Computed values

| formula | space group | system | method | energy of substitution [eV] |
|---|---|---|---|---|
| ZrTi$_{2}$VN$_{4}$ | R$\bar{3}$m | S$_\text{N}$ center (next to 3 Ti and 3 Zr), 1 in 16 | PBEsol | 2.8 |